DFT results

We ran r2SCAN+rVV10 on wurtzite AlN with 25% Sc on the cation sublattice (unstressed, disorder represented by a single Al36Sc12N48 quasirandom cell) and found that its unit-cell dimension a is 3.220 Å and its lattice constant c is 4.997 Å.
We ran rev-vdW-DF2//r2SCAN+rVV10 on the reaction O-H* + O-Hf(C5H5)(NMe2)2* → (O)2Hf(C5H5)(NMe2)* + HNMe2 (later ligand exchange; following O-H* + HfCp(NMe2)3 → O-Hf(C5H5)(NMe2)2* + HNMe2; the grafted Hf is bonded to one O of the surface) on OH-terminated amorphous SiO2 (4.1 OH/nm²) (slab model with a 1.45 nm² lateral cell) (remark: not checked against measurements; one patch of a glass that a learned potential made) and found that its reaction energy including product desorption is 0.14 eV, its reaction energy ΔE before by-product desorption, products adsorbed is -0.36 eV and its ΔE_des of the gaseous product is 0.50 eV.
We ran ωB97M-V/SMD//B3LYP-D4 on the Si-N bond-breaking reaction in wet etching of silicon nitride by aqueous HF plus H3O⁺ (cluster model Si(NHSiH3)2(OH)-NHSiH3) (3 more waters included explicitly, 1 mol dm⁻³ etchant with its components already associated, proceeds associatively) (remark: this method missed its lab check; ωB97M-V's Si-N barriers are far below those from measured etch rates) and found that its gas-phase electronic energy component of the Gibbs free energy of activation at 25 °C is -111.7 kJ mol⁻¹, its solvation part of ΔG_act (continuum model, T = 25 °C) is 67.3 kJ mol⁻¹, its contribution of the zero-point energy change to the free energy of activation at 25 °C is 14.8 kJ mol⁻¹, its thermal enthalpy contribution to ΔG‡ at 25 °C is -0.6 kJ mol⁻¹ and its −TΔ‡S (25 °C) is 58.5 kJ mol⁻¹.
We ran ωB97M-V/SMD//B3LYP-D4 on the aqueous reaction H2O + SiH(OH)3 → Si(OH)4 + H2 (undissociated molecules at 1 mol/L in pure water, no explicit solvent) (remark: checked against only a few measurements) and found that its change in Gibbs energy on reaction at 25 °C is -88.4 kJ mol⁻¹ and its Δ_rE (electronic) is -77.0 kJ mol⁻¹.
We ran r2SCAN on r2SCAN+rVV10 geometries on a surface Si atom (bonded to 3 Si, and to O of the adsorbate; 2.0 Å below the adsorbate-free surface's top heavy atom) beside reacted MoO2Cl2 (turned into Cl3MoO2 (with Cl from the slab, on Si)) on Cl/Si(100)-(2×1) (1 ML, one Cl per dimer atom) (surface concentration Γ = 0.85 nm⁻²) (remark: other products may be lower) and found that its initial-state Bader charge of Si (no core hole) is 0.80 e and its final-state partial charge on Si from Bader analysis, including the charge of the core hole is -0.20 e.
When Rh(acac) adsorbed on Rh(211) (acac: acetylacetonate) is calculated with rev-vdW-DF2, the shortest Rh-Rh bond length at the adsorbate/surface interface is 2.54 Å, the smallest bond length between C of the adsorbate and Rh of the surface is 2.15 Å, the smallest bond length between O of the adsorbate and Rh of the surface is 2.18 Å, the max. C-C bond length (adsorbate) is 1.51 Å, the maximum Rh–O bond distance in the adsorbate is 2.17 Å and the maximum C–O bond distance in the adsorbate is 1.36 Å.
When gaseous Bi(SH) (name: (sulfanyl)bismuth) is calculated with ωB97M-V without VV10//ωB97X-D3(BJ), the dipole moment μ is 1.90 D.
We ran r2SCAN+rVV10 on layered hexagonal (held flat) AlN with Zn on 12.5% of the cation sites and Mo on 4.17% of the cation sites (stress-free, one quasi-random Al40Zn6Mo2N48 cell) and found that its mean Bader charge on Al atoms is 2.52 e, its mean Bader charge on Zn atoms is 1.16 e, its mean Bader charge on Mo atoms is 2.27 e and its mean Bader charge on N atoms is -2.34 e.